crystal, space group, case, method, E_vac − E_VBM [eV]
STeW, C2/m, "freestanding sheet, 2-layer", hybrid DFT (HSE06), 5.03
AgAlCl4 (silver tetrachloroaluminate), C2/m, "freestanding sheet, 2-layer", PBE+D3(BJ), 6.47